Computed values

DFT (r2SCAN) predicts that the K_Eu defect in InPt4Eu in F-43m (1 out of 4) has a substitution energy of 2.9 eV.

DFT (PBEsol) gives the Hf_V defect in Cr3Si-type AuV3 (1 out of 24) a substitution energy of 0.0 eV.

SevenNet-0 (machine-learned potential) gives the Mg_Ti defect (site 1 of 3) in Ti5NbC6 in P-3m1 (1 out of 20) a substitution energy of 3.6 eV.

BEEF-vdW predicts that the Zn_Ga defect in GaNiPd in P4/nmm (1 out of 8) has a substitution energy of 0.8 eV.

hybrid DFT (HSE06) predicts that the Cd_Ga defect (site 1 of 4) in Ga6P5Sb in Cm (1 out of 18) has a substitution energy of 1.4 eV.

DFT (r2SCAN) gives the Zn_Al defect (site 1 of 2) in AlH3 in Cmcm (1 out of 18) a substitution energy of 3.1 eV.

r²SCAN+D4 gives the Bi_Cu defect in stannite-type CdCu2SiTe4 (1 out of 8) (remark: doubtful: it includes the strain energy of another functional's geometry) a substitution energy of 3.0 eV.

DFT (r2SCAN) predicts that the Na_Mg defect in B3 MgTe (1 out of 16) has a substitution energy of 1.7 eV.

DFT (PBEsol) predicts that Al substituting for Ge (next to 2 Ge, 5 Hf and 4 Mo) in Hf5Mo5Ge6 in P321 (1 in 12) has a substitution energy of 0.6 eV.

DFT (r2SCAN) predicts that N substituting for O (site 1 of 9) in La4LuScO9 in Cm (1 in 18) has a substitution energy of 5.2 eV.

PET-OMat-S (machine-learned potential) gives the Te_Sb defect (site 3 of 3) in Ga3PSb2 in Pmm2 (1 out of 8) a substitution energy of -0.1 eV.

DFT (PBEsol) predicts that the Fe_Co defect in Al2CoRh in Fm-3m (1 out of 8) has a substitution energy of 0.2 eV.